| formula | symmetry | method | calculated lowest direct bandgap [eV] |
|---|---|---|---|
| orthorhombic CsF$_{6}$PdSr | Imma | HSE | 3.25 |